DFT-r2SCAN gives a PaMnRu2(10-14) slab (R-3m) a surface energy per unit area of 1.70 J/m2.
r2SCAN+U predicts that BaNiO3 (R32) has a crystal density of 6.27 g/cm3.
r2SCAN+U+rVV10 gives CuGeSiO5 (Pnnm) an E_f of -1.94 eV per atom.
DFT-HSE06 gives CuMg7Zn8Be15AlTe32 (P-42m) a calculated E_g of 2.84 eV.
DFT-r2SCAN gives a neutral Mg vacancy (V_Mg) in MgIr2Al (Fm-3m) (Mg-rich growth conditions) a formation energy E_f of 3.22 eV.
r2SCAN+rVV10 gives a neutral Se vacancy (V_Se) in BaLa2CdSe5 (I4/mcm) (Se-rich growth conditions) a formation energy E_f of 2.11 eV.
DFT-PBEsol predicts that a dilute Cu solute in Ta2WC3 (P63mc) has a ΔH_sol(Cu) of 3.15 eV, a solution energy of Cu at the solubility limit of 3.15 eV, a change in crystal volume on incorporating a single copper impurity of -1.8 Å³ and an excess of the dissolution enthalpy at saturation over its element-referenced value of 0.00 eV.
DFT-r2SCAN predicts that Sc2RuPd (Pmma) has a net magnetization of 0.00 μB per atom.